Simulation summary

D019 Ti3In (P63/mmc), Bi substituting for Ti, 1 in 18 by DFT-HSE06 (remark: doubtful: it includes the strain energy of another functional's geometry) -> substitution energy 0.75 eV